TeSe3 (space group P3121) by r2SCAN+D3(BJ)-ATM (remark: doubtful: it relaxed to a cell whose proportions differ from the given one's by over 8%) => volume per atom 30 Å³/atom
CoNi3Si8 (space group Pm-3m), neutral Si-on-Ni antisite defect (SiNi), 24-atom cell, from the pure elements by PBEsol => defect formation energy 3.3 eV
O4SiTi (space group C2) by PBEsol => G_Hill 14.22 GPa, Young's modulus E in the Hill approximation 31.07 GPa, ν_H 0.092, aggregate compressional wave velocity V_P 3.848 km/s, polycrystalline shear wave velocity 2.579 km/s, Debye characteristic temperature from elastic data 319.4 K
Janus PtSSe (space group P3m1), sheet, 4 layers by PBE+D3(BJ) (remark: doubtful) => electronic density of states near the Fermi level (within about 0.2 eV) 0.163 states/eV per atom